Within r2SCAN+rVV10, a neutral Zn-on-Ni antisite in YNi4Zn8 (space group C2/m) (26-atom cell) is found to have a density of electronic states g(E) within roughly 0.4 eV on either side of the Fermi level of 0.460 states/eV per atom. Substitutional Ag on the Au site (Ag_Au) (site 5 of 7) in Sn6CuAu7Pd2 (space group Pm, #6) (doped with 14.3% silver) was studied in DFT-LDA (remark: doubtful: the cells may differ in a second way, such as a distortion that only some of them made, so their differences needn't come from the stated change), where its density of electronic states g(E) within roughly 0.4 eV on either side of the Fermi level equals 0.371 states/eV per atom. VTiN (space group P21/c, #14) was studied in DFT-LDA, where its density of electronic states g(E) within roughly 0.4 eV on either side of the Fermi level equals 0.631 states/eV per atom. Within DFT (PBEsol), neutral antisite Hf on the Ru sublattice (Hf_Ru) (next to 6 Hf, 6 Ru and 2 Ta) in Ru6TaHf5 (space group Immm, #71) (supercell size: 24 atoms) is found to have a density of electronic states g(E) within roughly 0.4 eV on either side of the Fermi level of 0.462 states/eV per atom. Within TM, Al5Ag (space group P-3m1, #164) is found to have a density of electronic states g(E) within roughly 0.4 eV on either side of the Fermi level of 0.382 states/eV per atom. Within DFT-LDA, a neutral Sc-site vacancy (V_Sc) (5-fold site) in Sc2S (space group P4/nmm, #129) (supercell size: 24 atoms) is found to have a density of electronic states g(E) within roughly 0.4 eV on either side of the Fermi level of 0.870 states/eV per atom. W8PbTa7 (space group C2/m, #12) (well-separated dopants) was studied in MS-PBEl, where its density of electronic states g(E) within roughly 0.4 eV on either side of the Fermi level equals 0.684 states/eV per atom. Within hybrid DFT (HSE06), substitutional Co on the Ni site (Co_Ni) in SnNiBaGe2 (space group I4mm, #107) (substitution level 1/5) is found to have a density of electronic states g(E) within roughly 0.4 eV on either side of the Fermi level of 0.332 states/eV per atom.